crystal	space group	system	method	electron affinity [eV]
YBiO3	R-3	(0001) surface, 9.8 Å film	HSE06 hybrid DFT	3.04